Simulation summary

Compound, Symmetry, Theory, Calculated band gap [eV], experiment
MgSeO3·2H2O, P21/c, HSE, 6.37, -
lithium zinc niobium sulfide (Li3Zn4NbS8), P-4, HSE, 2.18, -
intermetallic Rh3In3Sn, P21/m, r²SCAN, 0.00, -
AcMg4N12NaZn12, P1, r²SCANh, 0.87, -
mercury scandium fluoride (HgSc2F6), Fd-3m, HSE, 4.46, -
Ba3Se4SiTe, I4/mcm, HSE, 2.22, -
ordered Rb0.5K0.5LiO, P4/nmm, r²SCAN+rVV10, 3.00, -
cadmium gallium selenide (CdGa2Se4), R3, HSE, 2.39, "CdGa2Se4 (I-4): band gap 2.43 eV (single crystal, photoelectric measurements)"